First-principles data

[GFN1-xTB (tight binding)] NbW2Mo3S6Se6 (space group P-62m), -3% uniaxial strain along [0001] (remark: doubtful: it relaxed to a cell whose proportions differ from the given one's by over 8%): volume per atom = 18 Å3/atom
[DFT (PBEsol)] TiTaC2 (space group Pmmn), +2.4% uniaxial strain along [100]: volume per atom = 11 Å3/atom
[rSCAN] La5ScO9 (lanthanum scandium oxide) (space group R3, #146): CBM effective mass = 1.09 m0
[DFT (PBEsol)] molybdenum triselenide (space group Pm-3m, #221): E_form = 0.2 eV per atom
[DFT (PBE)] Sc2Se2Te, sheet (remark: doubtful): ionization potential = 5.4 eV
[DFT (PBE)] Tm-Nd-V-Fe compound TmNdV4Fe13 (space group R3m, #160): volume per atom = 14 Å3/atom
[DFT (PBE)] MnAl (space group Pm-3m): magnetization M = 0.9 μB/atom
[SevenNet-0 (machine-learned potential)] Pb2HfZrO6 (lead hafnium zirconium oxide) (space group P4/mmm, #123) (remark: without LO-TO splitting): highest Γ-point phonon frequency = 737 cm-1